Calculated properties

crystal & space group & case & theory & density of states within about 0.2 eV of the Fermi level [states/eV per atom] \\
\hline
La6PtSe5(010) surface & #12 & 12.8 Å slab & DFT-PBEsol & 0.747 \\
Sc4SbTe3(100) surface & #139 & 8.7 Å slab & DFT-r2SCAN & 0.610 \\